Simulation summary

1. zinc-doped GaAlAs2 (P-4m2) with [Zn_Ga] = 1.4×10²¹ cm⁻³ (12.5% of that sublattice), ordered alloy, periodic array of neutral dopants, at the undoped r2SCAN lattice, no spin-orbit coupling: LAK on r2SCAN geometries (remark: not checked against measurements) band velocity at EF normalised to the undoped value after correction for band folding by the dopant array 0.99, Bloch spectral weight of the unfolded band at the Fermi level EF 83 %, site-projected band weight on Zn (Fermi surface) 5.6 %, projected weight of the undoped band on the atom to be replaced, at the Fermi surface 2.0 %
2. MgZnO2 (Pmc21) with F on 6.25% of the O sites (2.6×10²¹ cm⁻³), ordered alloy, periodic array of neutral dopants, site beside 2 Mg and 2 Zn, at the undoped r2SCAN lattice, site symmetry m, no spin-orbit coupling: r2SCAN meta-GGA (remark: not checked against measurements; another form is close in energy, and other methods may prefer it) band velocity at EF normalised to the undoped value after correction for band folding by the dopant array 0.99, Bloch spectral weight of the unfolded band at the Fermi level EF 95 %, site-projected band weight on F (Fermi surface) 2.6 %, projected weight of the undoped band on the atom to be replaced, at the Fermi surface 3.6 %